Relaxed structures from a DFT study of interstitial O near the interface of monoclinic HfO2(001) on amorphous SiO2

They can include metastable forms and reference structures, such as a clean host or a free molecule. Learned potentials proposed many of the starting structures, and made any amorphous part.

A periodic cell (Hf50O179Si39), relaxed in r2SCAN:
268
Lattice="11.4649 0 0 0.1224 11.5557 0 0 0 26.6217" pbc="T T T"
O 0.545 4.084 0.043
O 10.509 1.835 0.099
O 2.892 8.646 0.08
O 7.951 8.845 0.111
O 3.458 11.322 0.082
O 1.181 6.737 0.196
O 6.161 4.165 0.286
O 2.783 2.299 0.479
O 9.662 5.297 0.534
O 0.6 9.316 0.505
O 7.462 0.254 0.616
O 5.475 7.021 0.733
Hf 5.688 11.405 0.679
Hf 3.566 6.788 0.939
Hf 10.008 9.021 0.977
Hf 0.795 2.238 1.215
Hf 7.767 4.491 1.23
Hf 9.136 0.787 1.397
Hf 4.731 3.192 1.358
Hf 2.417 10.101 1.543
Hf 0.143 5.588 1.575
O 3.629 4.908 1.742
Hf 6.84 7.985 1.671
O 1.21 0.322 1.775
O 8.321 2.688 1.797
O 5.87 9.727 1.883
O 10.652 7.363 2.005
O 5.483 1.454 2.345
O 10.146 10.692 2.398
O 0.916 3.778 2.535
O 7.763 6.164 2.453
O 3.3 8.359 2.556
O 10.826 1.748 2.735
O 8.628 8.669 2.722
O 6.306 4.018 2.811
O 1.694 6.273 2.813
O 3.875 10.966 2.772
O 3.519 2.837 3.164
O 10.341 5.125 3.231
O 8.152 0.558 3.277
O 1.259 9.738 3.265
O 5.893 7.569 3.482
Hf 0.233 0.013 3.658
Hf 7.148 2.29 3.68
Hf 2.634 4.614 3.676
Hf 9.51 6.976 3.712
Hf 4.858 9.351 3.734
Hf 3.986 1.07 4.004
Hf 10.854 3.356 4.145
Hf 1.783 7.933 4.116
Hf 8.686 10.306 4.098
Hf 6.337 5.68 4.163
O 1.957 0.787 4.416
O 6.67 10.024 4.446
O 8.859 3.041 4.494
O 4.339 5.351 4.47
O 11.249 7.558 4.57
O 5.869 1.294 5.014
O 1.314 3.636 5.093
O 8.234 5.925 5.105
O 3.678 8.199 5.135
O 10.573 10.554 5.051
O 11.16 1.482 5.335
O 6.608 3.764 5.383
O 2.074 6.068 5.407
O 8.971 8.385 5.373
O 4.38 10.69 5.365
O 3.613 2.152 5.811
O 1.401 8.993 5.913
O 8.296 11.289 5.922
O 10.503 4.379 5.958
O 5.97 6.567 6.043
Hf 1.617 1.844 6.257
Hf 10.867 8.631 6.346
Hf 6.302 10.942 6.301
Hf 8.485 4.04 6.35
Hf 3.945 6.294 6.369
Hf 9.935 0.417 6.721
Hf 5.329 2.732 6.72
Hf 3.207 9.505 6.726
Hf 0.765 5.092 6.794
Hf 7.711 7.334 6.784
O 2.069 11.332 6.948
O 8.963 2.221 7.127
O 6.723 9.106 7.1
O 4.377 4.51 7.161
O 11.33 6.875 7.248
O 6.181 1.018 7.633
O 1.636 3.399 7.71
O 4.042 7.892 7.739
O 10.912 10.266 7.657
O 2.63 0.776 7.81
O 8.582 5.638 7.761
O 0.088 1.261 7.954
O 7.017 3.608 7.99
O 2.444 5.916 8.041
O 9.352 8.188 8.025
O 4.768 10.447 7.955
O 8.805 0.057 8.498
O 2.04 9.274 8.485
O 4.31 2.438 8.589
O 11.141 4.706 8.629
O 6.68 7.009 8.675
Hf 7.884 1.842 8.902
Hf 1.121 11.09 8.938
Hf 3.315 4.2 8.997
Hf 5.679 8.774 8.969
Hf 10.216 6.508 9.08
Hf 4.582 0.547 9.296
Hf 9.371 9.825 9.349
Hf 0.159 2.882 9.371
Hf 7.096 5.184 9.434
Hf 2.469 7.536 9.464
O 7.405 9.486 9.741
O 9.631 2.407 9.868
O 5.09 4.897 9.861
O 0.511 7.09 9.934
O 2.86 11.367 10.09
O 6.515 0.824 10.209
O 11.252 10.148 10.196
O 2.029 3.134 10.306
O 4.399 7.7 10.344
O 8.955 5.363 10.4
O 0.493 0.989 10.547
O 7.325 3.264 10.523
O 5.179 10.187 10.542
O 2.806 5.583 10.63
O 9.682 7.906 10.729
O 4.26 1.573 11.087
O 2.045 8.854 11.113
O 8.947 10.976 11.104
O 11.257 3.855 11.261
O 6.708 6.127 11.519
Hf 2.286 1.17 11.645
Hf 9.207 3.608 11.586
Hf 4.698 5.96 11.605
Hf 7.049 10.436 11.621
Hf 11.551 8.24 11.727
Hf 6.099 2.174 11.77
Hf 10.721 11.543 11.812
Hf 3.737 9.634 11.868
Hf 1.552 4.587 12.046
Hf 8.403 7.015 12.397
O 7.58 8.767 12.414
O 4.987 3.834 12.455
O 1.441 6.868 12.561
O 10.955 9.845 12.697
O 3.075 11.246 12.695
O 7.208 0.672 12.842
O 9.625 1.667 12.783
O 2.533 2.905 12.886
O 3.943 7.851 12.945
O 7.58 3.074 13.027
O 0.65 0.651 13.147
O 9.361 4.913 13.092
O 5.472 10.501 13.087
O 3.334 5.473 13.243
O 10.471 7.061 13.193
Si 4.013 3.095 13.548
O 4.769 1.588 13.64
Si 8.229 1.712 13.628
Si 2.718 6.95 13.553
O 0.482 4.777 13.673
Si 10.584 5.567 13.951
Si 5.002 0.014 14.254
O 1.557 9.797 14.261
O 8.057 6.894 14.372
Si 0.824 11.277 14.468
O 3.926 3.595 15.035
O 2.288 7.402 15.054
O 10.788 11.026 15.079
O 3.988 10.934 15.184
O 8.204 1.685 15.251
O 6.153 0.244 15.361
O 10.391 5.368 15.549
Si 1.563 8.772 15.533
O 8.919 9.122 15.519
O 1.562 0.406 15.678
Si 8.209 7.663 15.764
O 11.47 8.602 15.916
Si 10.318 9.759 15.99
Si 6.893 1.381 16.213
Si 2.891 11.082 16.336
O 6 2.734 16.421
O 6.751 7.84 16.416
Si 4.615 3.589 16.482
O 2.358 9.579 16.707
O 4.805 5.151 16.828
O 9.039 6.925 16.98
Si 10.249 5.862 17.08
O 3.515 2.937 17.46
O 10.202 10.282 17.498
O 3.366 0.284 17.62
O 0.162 6.562 17.565
O 7.218 0.781 17.68
O 4.562 7.718 17.668
Si 6.074 8.325 17.782
O 6.316 9.912 17.85
Si 4.205 6.154 17.952
O 2.625 5.978 18.124
O 9.997 4.706 18.233
Si 3.056 1.694 18.365
O 1.481 1.746 18.688
Si 7.027 11.092 18.698
Si 1.207 6.362 18.772
Si 10.05 10.576 19.063
O 6.654 7.72 19.189
O 4.964 5.695 19.303
O 10.738 0.369 19.413
O 8.455 10.694 19.376
O 1.338 7.716 19.627
O 3.962 1.769 19.686
Si 10.704 4.388 19.691
O 0.659 5.17 19.719
Si 0.364 1.476 19.835
O 5.929 11.408 19.84
O 10.743 9.382 19.92
O 10.981 2.833 19.988
Si 6.152 6.464 20.074
O 7.396 5.483 20.331
O 1.815 10.135 20.442
Si 0.729 8.92 20.487
Si 4.809 0.811 20.666
O 9.808 4.885 20.949
O 1.165 1.01 21.189
O 3.67 0.013 21.538
O 5.835 1.73 21.497
O 5.499 6.856 21.518
Si 8.336 5.027 21.564
Si 2.188 11.252 21.572
O 5.234 4.215 21.976
O 0.559 8.481 22.043
O 7.758 3.598 22.138
Si 6.253 3.013 22.36
Si 5.046 5.713 22.573
O 8.3 6.186 22.721
O 1.714 10.62 23.013
O 3.548 5.837 23.1
Si 0.753 9.336 23.401
O 6.066 2.483 23.889
O 6 5.817 23.879
Si 7.39 6.594 24.016
O 10.781 9.806 23.951
O 10.125 0.698 24.325
O 1.704 4.691 24.345
O 7.112 8.159 24.268
O 11.25 2.976 24.408
O 8.282 10.406 24.495
O 3.541 1.417 24.567
Si 3.218 5.174 24.55
O 1.348 8.407 24.585
O 10.701 5.491 24.752
Si 9.811 10.761 24.799
Si 4.812 2.425 24.884
O 4.131 3.88 24.923
Si 0.334 4.355 25.055
Si 11.1 1.602 25.196
O 8.14 6.02 25.343
Si 7.277 9.411 25.298
O 1.132 1.043 25.648
O 3.456 6.217 25.704
O 5.944 10.197 25.716
Si 9.692 6.212 25.783
Si 2.764 1.083 25.955
O 10.148 7.722 26.004
Si 1.391 8.22 26.184
O 5.226 1.826 26.354
O 9.981 10.765 26.418

A periodic cell (Hf50O179Si39, charge +2), relaxed in r2SCAN:
268
Lattice="11.4649 0 0 0.1224 11.5557 0 0 0 26.6217" pbc="T T T"
O 10.504 1.832 0.09
O 0.549 4.071 0.05
O 2.903 8.632 0.084
O 7.95 8.845 0.109
O 3.463 11.308 0.098
O 1.194 6.728 0.206
O 6.127 4.152 0.285
O 2.792 2.279 0.513
O 0.607 9.306 0.48
O 7.468 0.258 0.602
O 9.671 5.285 0.553
Hf 5.702 11.385 0.61
O 5.479 6.993 0.76
Hf 3.563 6.771 0.929
Hf 10.015 9.004 0.948
Hf 0.788 2.219 1.211
Hf 7.747 4.509 1.198
Hf 9.139 0.794 1.373
Hf 4.72 3.182 1.359
Hf 2.413 10.086 1.535
Hf 0.148 5.578 1.571
Hf 6.831 8.003 1.662
O 1.198 0.299 1.789
O 8.315 2.704 1.785
O 3.611 4.886 1.758
O 5.832 9.736 1.87
O 10.658 7.361 2.008
O 5.502 1.451 2.37
O 7.76 6.171 2.448
O 10.15 10.695 2.406
O 0.927 3.763 2.55
O 3.296 8.357 2.57
O 10.819 1.741 2.733
O 8.626 8.676 2.71
O 6.305 4.032 2.805
O 1.687 6.27 2.833
O 3.832 10.972 2.827
O 3.53 2.814 3.232
O 10.35 5.126 3.239
O 1.214 9.693 3.236
O 8.16 0.564 3.268
O 5.902 7.589 3.491
Hf 0.279 11.485 3.629
Hf 7.195 2.32 3.651
Hf 2.64 4.614 3.676
Hf 9.507 6.969 3.69
Hf 4.837 9.346 3.733
Hf 4.139 1.058 3.989
Hf 10.875 3.351 4.135
Hf 6.333 5.693 4.147
Hf 1.775 7.926 4.122
Hf 8.659 10.301 4.075
O 1.971 0.915 4.326
O 6.66 10.035 4.444
O 8.876 3.055 4.497
O 4.33 5.393 4.467
O 11.238 7.558 4.584
O 5.932 1.328 5.033
O 1.34 3.623 5.128
O 8.228 5.923 5.105
O 10.515 10.534 5.052
O 3.651 8.264 5.157
O 11.142 1.522 5.33
O 1.754 11.407 5.306
O 6.614 3.797 5.375
O 2.066 6.078 5.421
O 8.951 8.375 5.369
O 4.412 10.734 5.366
O 3.618 2.024 5.888
O 8.293 11.309 5.921
O 10.518 4.391 5.958
O 5.958 6.595 6.044
O 1.379 8.961 5.978
Hf 1.589 1.845 6.29
Hf 8.496 4.066 6.33
Hf 10.844 8.605 6.337
Hf 6.318 10.939 6.29
Hf 3.934 6.346 6.358
Hf 9.916 0.433 6.681
Hf 5.337 2.767 6.697
Hf 3.146 9.64 6.727
Hf 0.772 5.087 6.794
Hf 7.706 7.334 6.767
O 8.993 2.238 7.135
O 4.35 4.524 7.125
O 6.754 9.115 7.103
O 11.316 6.857 7.258
O 2.437 0.143 7.522
O 10.93 10.287 7.634
O 6.238 1.041 7.655
O 1.653 3.35 7.737
O 3.982 7.979 7.731
O 8.585 5.658 7.758
O 0.129 1.24 7.93
O 4.848 10.493 7.92
O 7.037 3.625 7.976
O 2.451 5.906 8.049
O 9.356 8.205 8.045
O 8.843 0.06 8.529
O 2.017 9.346 8.531
O 4.372 2.469 8.556
O 11.15 4.688 8.631
O 6.665 7.025 8.673
Hf 7.932 1.876 8.897
Hf 5.662 8.787 8.925
Hf 0.907 11.015 8.941
O 2.68 0.36 8.969
Hf 3.34 4.202 8.986
Hf 10.198 6.495 9.08
Hf 4.806 0.592 9.216
Hf 0.15 2.882 9.37
Hf 7.1 5.194 9.42
Hf 2.447 7.532 9.447
Hf 9.3 9.805 9.391
O 5.087 4.933 9.833
O 7.357 9.516 9.77
O 9.647 2.397 9.88
O 0.491 7.048 9.947
O 11.185 10.069 10.247
O 6.596 0.838 10.258
O 2.023 3.129 10.323
O 8.961 5.322 10.374
O 4.393 7.767 10.369
O 0.497 0.931 10.548
O 7.305 3.278 10.517
O 5.111 10.238 10.473
O 2.817 5.595 10.648
O 9.64 7.883 10.764
O 4.209 1.531 10.996
O 2.056 8.692 11.125
O 8.941 10.916 11.198
O 11.247 3.819 11.267
O 6.709 6.124 11.513
Hf 2.215 1.363 11.647
Hf 9.178 3.604 11.591
Hf 4.703 5.94 11.622
Hf 7.002 10.454 11.64
O 2.768 11.071 11.741
Hf 6.057 2.186 11.775
Hf 11.541 8.171 11.755
Hf 3.81 9.442 11.826
Hf 10.737 11.489 11.889
Hf 1.491 4.637 12.064
O 4.98 3.898 12.409
Hf 8.359 7.036 12.435
O 7.426 8.762 12.434
O 1.446 6.799 12.636
O 11.026 9.793 12.729
O 9.599 1.601 12.802
O 7.126 0.643 12.89
O 2.505 2.971 12.922
O 7.565 3.03 13.01
O 3.992 7.68 12.961
O 5.259 10.603 13.039
O 9.302 4.915 13.087
O 0.741 0.695 13.191
O 10.453 7.034 13.204
O 3.307 5.357 13.327
O 4.746 1.707 13.534
Si 8.2 1.668 13.642
Si 3.981 3.273 13.565
Si 2.731 6.863 13.627
O 0.409 4.732 13.678
Si 10.524 5.541 13.978
Si 4.962 0.169 14.215
O 1.633 9.896 14.26
O 8.059 6.909 14.395
Si 0.811 11.33 14.526
O 10.736 11.039 14.991
O 3.749 11.335 14.979
O 3.933 3.556 15.102
O 2.333 7.454 15.073
O 8.164 1.642 15.256
O 6.049 0.281 15.385
Si 1.663 8.863 15.54
O 8.984 9.094 15.518
O 10.339 5.339 15.566
Si 8.232 7.665 15.803
O 1.385 0.418 15.851
O 0.117 8.726 15.971
Si 10.346 9.8 15.996
Si 6.864 1.385 16.247
Si 2.876 11.226 16.333
O 6.773 7.862 16.432
O 6.026 2.766 16.452
Si 4.649 3.631 16.541
O 2.557 9.654 16.647
O 4.839 5.207 16.801
O 9.056 6.923 17.009
Si 10.254 5.844 17.108
O 0.186 6.541 17.53
O 10.199 10.379 17.474
O 3.455 0.401 17.568
O 3.568 3.039 17.569
O 7.2 0.775 17.694
O 4.585 7.739 17.694
Si 6.101 8.329 17.814
O 6.347 9.912 17.87
Si 4.231 6.175 17.963
O 2.65 5.992 18.11
O 10.011 4.7 18.263
Si 3.113 1.752 18.419
O 1.537 1.749 18.726
Si 7.045 11.089 18.732
Si 1.227 6.371 18.755
Si 10.078 10.614 19.061
O 6.689 7.706 19.205
O 4.999 5.683 19.296
O 10.778 0.39 19.429
O 8.486 10.719 19.389
O 1.355 7.738 19.588
O 4.015 1.763 19.737
Si 10.736 4.395 19.72
O 0.68 5.196 19.719
Si 0.409 1.486 19.867
O 10.771 9.393 19.873
O 5.949 11.382 19.876
O 11.035 2.847 20.017
Si 6.183 6.445 20.084
O 7.425 5.464 20.352
O 1.836 10.141 20.446
Si 0.747 8.93 20.467
Si 4.842 0.786 20.714
O 9.84 4.883 20.978
O 1.199 1.009 21.222
O 5.518 6.829 21.524
O 5.878 1.687 21.551
Si 8.364 5.005 21.585
Si 2.212 11.242 21.592
O 3.817 11.549 21.574
O 5.258 4.183 21.982
O 0.557 8.481 22.021
O 7.787 3.577 22.16
Si 6.284 2.992 22.382
Si 5.059 5.683 22.57
O 8.321 6.151 22.758
O 1.729 10.598 23.027
O 3.56 5.808 23.095
Si 0.769 9.311 23.391
O 6.085 2.489 23.923
O 5.999 5.786 23.891
Si 7.391 6.553 24.032
O 10.805 9.777 23.976
O 10.148 0.678 24.318
O 7.13 8.123 24.273
O 11.268 2.965 24.404
O 1.702 4.706 24.356
Si 3.224 5.163 24.547
O 8.302 10.386 24.486
O 3.548 1.401 24.584
O 1.365 8.368 24.57
O 10.69 5.468 24.762
Si 9.829 10.745 24.793
Si 4.815 2.419 24.891
O 4.114 3.862 24.949
Si 0.337 4.345 25.057
Si 11.11 1.593 25.188
Si 7.297 9.387 25.273
O 8.121 5.985 25.384
O 1.138 1.048 25.682
O 3.472 6.206 25.705
O 5.957 10.176 25.681
Si 9.684 6.185 25.791
Si 2.772 1.075 25.97
O 10.136 7.699 26.009
Si 1.406 8.204 26.167
O 5.223 1.809 26.368
O 9.98 10.763 26.423

A periodic cell (Hf50O179Si39, charge -1, net moment 1 μB), relaxed in r2SCAN:
268
Lattice="11.4649 0 0 0.1224 11.5557 0 0 0 26.6217" pbc="T T T"
O 10.502 1.839 0.109
O 0.544 4.081 0.055
O 2.884 8.638 0.096
O 7.94 8.839 0.112
O 3.455 11.313 0.085
O 1.159 6.736 0.181
O 6.161 4.156 0.285
O 2.786 2.287 0.517
O 9.659 5.299 0.528
O 0.595 9.315 0.517
O 7.462 0.242 0.631
Hf 5.683 11.408 0.703
O 5.443 6.994 0.798
Hf 3.526 6.772 0.987
Hf 10.002 9.019 0.985
Hf 0.789 2.228 1.231
Hf 7.767 4.489 1.229
Hf 9.134 0.783 1.41
Hf 4.745 3.191 1.389
Hf 0.144 5.584 1.586
Hf 2.419 10.098 1.558
O 3.606 4.87 1.738
Hf 6.83 7.983 1.679
O 1.203 0.313 1.78
O 8.321 2.685 1.789
O 5.857 9.721 1.876
O 10.642 7.353 1.991
O 5.489 1.442 2.35
O 10.151 10.686 2.405
O 0.935 3.768 2.549
O 7.764 6.161 2.451
O 3.306 8.362 2.563
O 10.828 1.745 2.742
O 8.626 8.67 2.717
O 6.309 4.02 2.804
O 1.715 6.283 2.786
O 3.878 10.977 2.77
O 10.363 5.121 3.238
O 8.168 0.564 3.29
O 3.589 2.86 3.272
O 1.277 9.745 3.295
O 5.929 7.597 3.512
Hf 0.231 0.008 3.675
Hf 7.16 2.296 3.682
Hf 2.63 4.613 3.705
Hf 9.508 6.974 3.715
Hf 4.853 9.353 3.748
Hf 3.986 1.046 4.053
Hf 1.78 7.926 4.136
Hf 8.69 10.3 4.111
Hf 10.886 3.344 4.168
Hf 6.342 5.687 4.166
O 1.956 0.8 4.412
O 4.338 5.42 4.427
O 6.671 10.055 4.433
O 8.874 3.05 4.482
O 11.236 7.573 4.547
O 5.887 1.323 5.019
O 1.34 3.617 5.117
O 8.244 5.932 5.106
O 3.662 8.248 5.136
O 10.582 10.541 5.059
O 11.168 1.463 5.34
O 4.387 10.716 5.344
O 6.62 3.789 5.359
O 2.07 6.064 5.385
O 8.958 8.393 5.365
O 8.308 11.274 5.936
O 3.623 1.962 5.985
O 10.518 4.367 5.96
O 5.972 6.561 6.05
O 1.385 8.893 5.963
Hf 1.607 1.692 6.339
Hf 8.5 4.049 6.341
Hf 3.939 6.355 6.35
Hf 6.303 10.954 6.295
Hf 10.856 8.621 6.362
Hf 9.948 0.401 6.743
Hf 5.351 2.769 6.709
Hf 3.12 9.643 6.74
Hf 0.791 5.042 6.793
Hf 7.706 7.352 6.792
O 2.055 11.353 6.987
O 8.971 2.22 7.1
O 4.322 4.512 7.07
O 6.698 9.115 7.077
O 11.312 6.831 7.207
O 6.222 1.037 7.627
O 1.689 3.336 7.733
O 4.016 7.935 7.724
O 10.905 10.253 7.677
O 8.59 5.649 7.756
O 4.774 10.518 7.929
O 0.103 1.279 7.954
O 7.042 3.638 7.956
O 2.451 5.915 8.012
O 9.354 8.187 8.019
O 8.835 0.085 8.52
O 4.502 2.558 8.615
O 11.182 4.694 8.617
O 2.103 9.301 8.588
O 6.695 7.055 8.674
Hf 7.913 1.88 8.896
Hf 3.34 4.193 8.973
Hf 5.638 8.805 8.957
Hf 1.199 11.1 8.99
Hf 10.237 6.494 9.052
Hf 4.702 0.629 9.229
O 2.683 0.773 9.29
Hf 0.196 2.86 9.383
Hf 7.111 5.209 9.416
Hf 2.505 7.49 9.417
Hf 9.375 9.835 9.354
O 7.358 9.552 9.706
O 9.637 2.466 9.832
O 5.096 4.978 9.784
O 0.514 7.121 9.886
O 6.603 0.852 10.221
O 11.241 10.099 10.222
O 4.411 7.695 10.306
O 2.061 3.167 10.352
O 8.975 5.375 10.395
O 7.326 3.311 10.504
O 5.068 10.245 10.534
O 0.414 1.052 10.56
O 2.805 5.596 10.595
O 9.652 7.893 10.706
O 2.309 10.737 10.914
O 4.324 1.488 11.087
O 8.969 10.933 11.126
O 11.264 3.878 11.255
O 2.061 8.661 11.267
Hf 2.34 1.175 11.519
O 6.718 6.125 11.49
Hf 9.219 3.618 11.567
Hf 4.708 5.991 11.562
Hf 7.035 10.45 11.604
Hf 11.479 8.226 11.716
Hf 6.125 2.188 11.777
Hf 10.757 11.506 11.822
Hf 1.57 4.574 12.022
Hf 3.735 9.767 12.013
O 4.987 3.894 12.345
Hf 8.389 7.01 12.365
O 7.574 8.753 12.356
O 1.433 6.868 12.532
O 10.97 9.805 12.74
O 7.232 0.66 12.792
O 9.663 1.633 12.779
O 2.551 2.905 12.857
O 3.96 7.846 12.924
O 7.627 3.058 13.007
O 3.425 11.537 13.024
O 0.753 0.594 13.098
O 9.365 4.903 13.093
O 5.515 10.44 13.084
O 3.331 5.471 13.191
O 10.459 7.051 13.172
Si 4.036 3.172 13.486
Si 2.733 6.946 13.514
O 4.883 1.746 13.604
Si 8.249 1.673 13.597
O 0.504 4.801 13.666
Si 10.59 5.563 13.934
Si 4.746 0.031 14.105
O 1.659 9.777 14.21
O 8.046 6.913 14.349
Si 0.92 11.265 14.439
O 3.955 3.708 14.971
O 2.304 7.365 15.024
O 10.882 11.023 15.063
O 5.985 0.315 15.21
O 8.179 1.61 15.213
O 4.051 10.752 15.282
O 10.393 5.381 15.537
Si 1.571 8.735 15.481
O 8.919 9.153 15.486
O 1.651 0.374 15.662
Si 8.197 7.695 15.73
O 11.461 8.553 15.774
Si 10.351 9.745 15.925
Si 6.798 1.342 16.095
O 6.004 2.751 16.374
Si 4.608 3.57 16.425
O 6.742 7.862 16.393
Si 2.917 10.989 16.364
O 2.276 9.518 16.721
O 4.79 5.102 16.891
O 9.025 6.955 16.948
Si 10.227 5.887 17.056
O 3.485 2.832 17.322
O 10.281 10.211 17.459
O 7.137 0.733 17.566
O 0.125 6.6 17.569
O 4.533 7.681 17.637
O 3.322 0.188 17.686
Si 6.035 8.306 17.756
O 6.225 9.892 17.856
Si 4.165 6.13 17.966
O 2.581 5.965 18.114
O 9.966 4.726 18.205
Si 3.035 1.656 18.314
Si 6.986 11.089 18.628
O 1.462 1.757 18.651
Si 1.171 6.367 18.768
Si 10.044 10.557 19.001
O 6.619 7.697 19.163
O 8.439 10.682 19.26
O 10.716 0.363 19.352
O 4.885 5.717 19.353
O 3.955 1.803 19.627
O 1.312 7.708 19.64
Si 10.664 4.387 19.659
O 0.618 5.17 19.704
Si 0.335 1.474 19.782
O 5.944 11.453 19.812
O 10.942 2.827 19.938
O 10.713 9.389 19.919
Si 6.11 6.469 20.08
O 7.348 5.476 20.326
O 1.79 10.134 20.419
Si 0.7 8.924 20.482
Si 4.791 0.841 20.614
O 9.767 4.872 20.921
O 1.127 1.01 21.145
O 3.643 0.036 21.476
O 5.788 1.76 21.481
O 5.494 6.878 21.536
Si 2.165 11.263 21.533
Si 8.302 5.026 21.55
O 5.207 4.237 21.995
O 0.542 8.496 22.044
O 7.727 3.602 22.136
Si 6.219 3.024 22.361
Si 5.034 5.737 22.593
O 8.285 6.191 22.702
O 1.707 10.638 22.985
O 3.541 5.871 23.131
Si 0.751 9.355 23.397
O 6.047 2.477 23.885
O 5.999 5.831 23.89
O 10.78 9.825 23.948
Si 7.393 6.606 24.01
O 10.123 0.707 24.336
O 7.114 8.171 24.263
O 11.248 2.982 24.418
O 1.709 4.687 24.358
O 8.281 10.414 24.501
O 3.526 1.431 24.586
Si 3.217 5.187 24.576
O 1.353 8.439 24.587
O 10.71 5.497 24.755
Si 9.808 10.769 24.808
Si 4.804 2.432 24.898
O 4.136 3.892 24.925
Si 0.337 4.359 25.069
Si 11.097 1.61 25.211
O 8.149 6.026 25.326
Si 7.272 9.42 25.304
O 1.13 1.055 25.666
O 3.45 6.22 25.736
O 5.941 10.207 25.718
Si 9.697 6.22 25.783
Si 2.764 1.085 25.98
O 10.141 7.734 25.994
Si 1.386 8.225 26.188
O 5.221 1.828 26.363
O 9.981 10.766 26.424
